Formula; Space group; Functional; Remark; ΔE_mix vs. P-6m2 MoP and P-6m2 MoAs [meV/atom]
rhombohedral As1 Mo3 P2; R32; HSE06; doubtful: it includes the strain energy of another functional's geometry; 19.96